Computed values

| Compound | Space group | Theory | Formation energy [eV/atom] |
|---|---|---|---|
| FeCr2S2Se2 | C2/m, #12 | DFT (PBE) | -0.51 |